DFT (r2SCAN) run on PtPS(0 0 1) surface [P2_13, no. 198], film 11.6 angstroms in thickness finished: electron affinity = 5.2 eV
SG4 run on Sc3Ir2Zn(1 1 0) surface [P4/mmm, no. 123], film 4.5 angstroms in thickness (remark: doubtful: it includes the strain energy of another functional's geometry) finished: surface energy = 1.6 J/m2
hybrid DFT (HSE06) run on CaMg2PBi(11-20) surface [P3m1, no. 156], film 8.9 angstroms in thickness finished: ionization potential = 4.5 eV
DFT (r2SCAN) run on antiperovskite Ni3InN, substitutional P impurity at the N site (PN), doped with 25% phosphorus finished: lattice constant a = 3.918 Å, mean distance from the doped site to its 6 nearest neighbours = 2.171 Å, change in volume per atom = 6.415 %
rev-vdW-DF2 run on AuAlS2(0 0 1) surface [C2/c, no. 15], film 14.6 angstroms in thickness finished: calculated smallest direct gap = 1.748 eV
BEEF-vdW run on ScZnVO4 [Imma, no. 74] finished: density of states within about 0.4 eV of the Fermi level = 0.327 states/eV per atom, spin polarisation near the Fermi level = 99.09 %, largest spin moment on one atom = 1.775 μB
N12 run on TeSe2, substitutional P impurity at the Se site (PSe) in a sheet, 1 out of 24 (remark: doubtful: it includes the strain energy of another functional's geometry) finished: substitution energy = 0.9 eV
DFT (PBEsol) run on LaRhPdIn2(1 0 0) surface [P4/nmm, no. 129], film 4.5 angstroms in thickness finished: density of states within about 0.2 eV of the Fermi level = 0.575 states/eV per atom
DFT (r2SCAN) run on Ca2MgAu [P4/mmm] finished: density of states within about 0.4 eV of the Fermi level = 0.668 states/eV per atom
DFT (LDA) run on In2GaAl5As8 [Pm, no. 6], substitutional Ge impurity at the Al site (GeAl) (site 5 of 5), 1 out of 10 (remark: doubtful: it includes the strain energy of another functional's geometry) finished: substitution energy = 1.6 eV
DFT (r2SCAN) run on PdPtNi6B4 [Amm2, no. 38] finished: density of states within about 0.4 eV of the Fermi level = 0.573 states/eV per atom, energy of mixing from PdNi3B2 and PtNi3B2 in the Fmm2 structure = -0.475 meV/atom
DFT (r2SCAN) run on stannite-type copper zinc tin sulfide, substitutional As impurity at the Cu site (AsCu), 1 out of 10 finished: lattice constant a = 5.419 Å, lattice constant c = 11.06 Å, mean distance from the doped site to its 4 nearest neighbours = 2.487 Å, change in volume per atom = 2.387 %